Calculated properties

Calculations on interstitial H in amorphous In-Ga-Zn oxide (In:Ga:Zn = 3:1:1) (charge +1, as a hydroxyl whose O is bonded to Ga at 1.93 Å, Ga at 2.11 Å, In at 2.62 Å, with the next O 1.91 Å from H) with DFT-r2SCAN (remark: a learned potential made the glass; this method's wavenumbers just missed their lab check) yield a harmonic O–H bond-stretching wavenumber of 3421 cm^-1, a length of the O–H bond of 0.983 angstrom and a Bader charge of the hydrogen atom of 0.61 e.

With DFT-r2SCAN, we obtain for H interstitial in amorphous InGaZnO4 (cooling rate 270 K/ps) (defect charge -1, OH group bound through O to two Zn (2.03, 2.08 Å) and one Ga (2.04 Å), next-nearest O at 1.66 Å from H) (remark: a learned potential made the glass; this method's wavenumbers just missed their lab check) a harmonic O–H bond-stretching wavenumber of 3157 cm^-1, a length of the O–H bond of 0.991 angstrom and a Bader charge of the hydrogen atom of 0.61 e.

Calculations on interstitial H in amorphous In-Ga-Zn oxide (In:Ga:Zn = 5:1:3) (charge +1, as a hydroxyl whose O is bonded to In at 2.21 Å, In at 2.25 Å, In at 2.37 Å, with the next O 1.63 Å from H) with DFT-r2SCAN (remark: a learned potential made the glass; this method's wavenumbers just missed their lab check) yield a harmonic O–H bond-stretching wavenumber of 3003 cm^-1, a length of the O–H bond of 1.000 angstrom and a Bader charge of the hydrogen atom of 0.61 e.

Calculations on H at an interstitial site in amorphous In-Ga oxide (In:Ga = 1:1 at. ratio) (q = +1, O–H group with O–Ga = 2.15 Å, O–In = 2.16, 2.35 Å, H···O = 2.12 Å to the next O) with DFT-r2SCAN (remark: a learned potential made the glass; this method's wavenumbers just missed their lab check) yield a harmonic O–H bond-stretching wavenumber of 3501 cm^-1, a length of the O–H bond of 0.979 angstrom and a Bader charge of the hydrogen atom of 0.61 e.

Calculations on H at an interstitial site in amorphous In-Ga-Zn oxide (In:Ga:Zn = 2:1:1 at. ratio) (charge: +1, geometry: hydroxyl, O–Ga: 1.89 Å, O–In: 2.22 Å, H to next O: 2.4 Å) with DFT-r2SCAN (remark: a learned potential made the glass; this method's wavenumbers just missed their lab check) yield a harmonic O–H bond-stretching wavenumber of 3758 cm^-1, a length of the O–H bond of 0.966 angstrom and a Bader charge of the hydrogen atom of 0.61 e.

With DFT-r2SCAN, we obtain for H at an interstitial site in amorphous Ga-Zn oxide (Ga:Zn = 1:1 at. ratio) (charge: -1, geometry: hydroxyl, O–Ga: 1.93 Å, O–Zn: 2.04 Å, H to next O: 1.69 Å) (remark: a learned potential made the glass; this method's wavenumbers just missed their lab check) a harmonic O–H bond-stretching wavenumber of 3302 cm^-1, a length of the O–H bond of 0.984 angstrom and a Bader charge of the hydrogen atom of 0.62 e.

With DFT-r2SCAN, we obtain for H at an interstitial site in amorphous In-Ga oxide (In:Ga = 3:1 at. ratio) (q = +1, O–H group with O–Ga = 1.91 Å, O–In = 2.22, 2.27 Å, H···O = 1.68 Å to the next O) (remark: a learned potential made the glass; this method's wavenumbers just missed their lab check) a harmonic O–H bond-stretching wavenumber of 3160 cm^-1, a length of the O–H bond of 0.994 angstrom and a Bader charge of the hydrogen atom of 0.62 e.

With DFT-r2SCAN, we obtain for H at an interstitial site in amorphous In-Ga-Zn oxide (In:Ga:Zn = 3:2:1 at. ratio) (charge +1, hydroxyl O bonded to In at 2.16, 2.30 and 2.37 Å, next O at 2.13 Å from H) (remark: a learned potential made the glass; this method's wavenumbers just missed their lab check) a harmonic O–H bond-stretching wavenumber of 3519 cm^-1, a length of the O–H bond of 0.979 angstrom and a Bader charge of the hydrogen atom of 0.60 e.

With DFT-r2SCAN, we obtain for H at an interstitial site in amorphous In-Zn oxide (In:Zn = 1:5 at. ratio) (charge +1, hydroxyl O bonded to Zn at 1.98, 2.00 and 2.13 Å, next O at 2.65 Å from H) (remark: a learned potential made the glass; this method's wavenumbers just missed their lab check) a harmonic O–H bond-stretching wavenumber of 3705 cm^-1, a length of the O–H bond of 0.968 angstrom and a Bader charge of the hydrogen atom of 0.57 e.

Calculations on H at an interstitial site in amorphous In-Ga-Zn oxide (In:Ga:Zn = 1:3:2 at. ratio) (charge: +1, geometry: hydroxyl, O–Ga: 1.89 Å, O–Zn: 2.10 Å, H to next O: 2.72 Å) with DFT-r2SCAN (remark: a learned potential made the glass; this method's wavenumbers just missed their lab check) yield a harmonic O–H bond-stretching wavenumber of 3692 cm^-1, a length of the O–H bond of 0.970 angstrom and a Bader charge of the hydrogen atom of 0.59 e.

With DFT-r2SCAN, we obtain for H at an interstitial site in amorphous In-Ga-Zn oxide (In:Ga:Zn = 2:2:1 at. ratio) (defect charge -1, OH group bound through O to two In (2.22, 2.35 Å) and one Ga (2.26 Å), next-nearest O at 2.04 Å from H) (remark: a learned potential made the glass; this method's wavenumbers just missed their lab check) a harmonic O–H bond-stretching wavenumber of 3637 cm^-1, a length of the O–H bond of 0.971 angstrom and a Bader charge of the hydrogen atom of 0.59 e.

With DFT-r2SCAN, we obtain for H at an interstitial site in amorphous Ga-Zn oxide (Ga:Zn = 1:5 at. ratio) (charge -1, hydroxyl O bonded to Zn at 1.98, 2.12 and 2.25 Å, next O at 1.78 Å from H) (remark: a learned potential made the glass; this method's wavenumbers just missed their lab check) a harmonic O–H bond-stretching wavenumber of 3183 cm^-1, a length of the O–H bond of 0.994 angstrom and a Bader charge of the hydrogen atom of 0.62 e.

Calculations on interstitial H in amorphous In-Ga-Zn oxide (In:Ga:Zn = 1:4:1) (charge +1, as a hydroxyl whose O is bonded to Ga at 1.94 Å, Zn at 2.04 Å, with the next O 2.44 Å from H) with DFT-r2SCAN (remark: a learned potential made the glass; this method's wavenumbers just missed their lab check) yield a harmonic O–H bond-stretching wavenumber of 3689 cm^-1, a length of the O–H bond of 0.970 angstrom and a Bader charge of the hydrogen atom of 0.60 e.

With DFT-r2SCAN, we obtain for H at an interstitial site in amorphous Ga-Zn oxide (Ga:Zn = 1:2 at. ratio) (q = +1, O–H group with O–Ga = 1.92 Å, O–Zn = 2.08, 2.22 Å, H···O = 2.52 Å to the next O) (remark: a learned potential made the glass; this method's wavenumbers just missed their lab check) a harmonic O–H bond-stretching wavenumber of 3679 cm^-1, a length of the O–H bond of 0.970 angstrom and a Bader charge of the hydrogen atom of 0.59 e.

With DFT-r2SCAN, we obtain for interstitial H in amorphous In-Ga oxide (In:Ga = 1:2) (charge -1, as a hydroxyl whose O is bonded to Ga at 1.95 Å, In at 2.29 Å, with the next O 2.1 Å from H) (remark: a learned potential made the glass; this method's wavenumbers just missed their lab check) a harmonic O–H bond-stretching wavenumber of 3635 cm^-1, a length of the O–H bond of 0.972 angstrom and a Bader charge of the hydrogen atom of 0.59 e.

With DFT-r2SCAN, we obtain for H at an interstitial site in amorphous In-Ga-Zn oxide (In:Ga:Zn = 4:2:3 at. ratio) (q = +1, hydroxyl site: O coordinated by Zn (1.89 Å), Zn (1.93 Å), next O 1.86 Å away from H) (remark: a learned potential made the glass; this method's wavenumbers just missed their lab check) a harmonic O–H bond-stretching wavenumber of 3470 cm^-1, a length of the O–H bond of 0.977 angstrom and a Bader charge of the hydrogen atom of 0.61 e.

Calculations on H at an interstitial site in amorphous In-Zn oxide (In:Zn = 1:1 at. ratio) (charge +1, hydroxyl O bonded to Zn at 2.08, 2.08 and 2.23 Å, next O at 2.34 Å from H) with DFT-r2SCAN (remark: a learned potential made the glass; this method's wavenumbers just missed their lab check) yield a harmonic O–H bond-stretching wavenumber of 3654 cm^-1, a length of the O–H bond of 0.971 angstrom and a Bader charge of the hydrogen atom of 0.58 e.

With DFT-r2SCAN, we obtain for H at an interstitial site in amorphous In-Ga-Zn oxide (In:Ga:Zn = 2:3:1 at. ratio) (charge state +1, hydroxyl group, bonds O–Ga 1.89 Å, O–In 2.10 Å, O–Zn 2.27 Å, nearest H···O contact 1.67 Å) (remark: a learned potential made the glass; this method's wavenumbers just missed their lab check) a harmonic O–H bond-stretching wavenumber of 3178 cm^-1, a length of the O–H bond of 0.990 angstrom and a Bader charge of the hydrogen atom of 0.64 e.

Calculations on H at an interstitial site in amorphous In-Zn oxide (In:Zn = 5:1 at. ratio) (defect charge -1, OH group bound through O to two In (2.19, 2.27 Å) and one Zn (2.24 Å), next-nearest O at 1.77 Å from H) with DFT-r2SCAN (remark: a learned potential made the glass; this method's wavenumbers just missed their lab check) yield a harmonic O–H bond-stretching wavenumber of 3199 cm^-1, a length of the O–H bond of 0.991 angstrom and a Bader charge of the hydrogen atom of 0.58 e.

Calculations on H at an interstitial site in amorphous In-Ga-Zn oxide (In:Ga:Zn = 1:1:2 at. ratio) (q = +1, O–H group with O–Zn = 2.10 Å, O–In = 2.18, 2.35 Å, H···O = 1.71 Å to the next O) with DFT-r2SCAN (remark: a learned potential made the glass; this method's wavenumbers just missed their lab check) yield a harmonic O–H bond-stretching wavenumber of 3092 cm^-1, a length of the O–H bond of 0.996 angstrom and a Bader charge of the hydrogen atom of 0.60 e.

With DFT-r2SCAN, we obtain for H at an interstitial site in amorphous Ga-Zn oxide (Ga:Zn = 2:1 at. ratio) (charge: +1, geometry: hydroxyl, O–Ga: 1.86 Å, O–Zn: 2.05 Å, H to next O: 2.71 Å) (remark: a learned potential made the glass; this method's wavenumbers just missed their lab check) a harmonic O–H bond-stretching wavenumber of 3794 cm^-1, a length of the O–H bond of 0.964 angstrom and a Bader charge of the hydrogen atom of 0.58 e.

With DFT-r2SCAN, we obtain for H at an interstitial site in amorphous In-Sn-Zn oxide (In:Sn:Zn = 3:1:2 at. ratio) (charge state +1, hydroxyl group, bonds O–Zn 1.95 Å, O–In 2.11 Å, O–Sn 2.60 Å, nearest H···O contact 1.87 Å) (remark: a learned potential made the glass; this method's wavenumbers just missed their lab check) a harmonic O–H bond-stretching wavenumber of 3442 cm^-1, a length of the O–H bond of 0.978 angstrom and a Bader charge of the hydrogen atom of 0.61 e.

Calculations on interstitial H in amorphous Ga2O3 (charge +1, as a hydroxyl whose O is bonded to Ga at 1.92 Å, Ga at 1.93 Å, with the next O 2.42 Å from H) with DFT-r2SCAN (remark: a learned potential made the glass; this method's wavenumbers just missed their lab check) yield a harmonic O–H bond-stretching wavenumber of 3701 cm^-1, a length of the O–H bond of 0.968 angstrom and a Bader charge of the hydrogen atom of 0.62 e.

With DFT-r2SCAN, we obtain for H at an interstitial site in amorphous Ga-Zn oxide (Ga:Zn = 5:1 at. ratio) (q = -1, hydroxyl site: O coordinated by Ga (1.89 Å), Ga (2.10 Å), next O 2.25 Å away from H) (remark: a learned potential made the glass; this method's wavenumbers just missed their lab check) a harmonic O–H bond-stretching wavenumber of 3727 cm^-1, a length of the O–H bond of 0.967 angstrom and a Bader charge of the hydrogen atom of 0.59 e.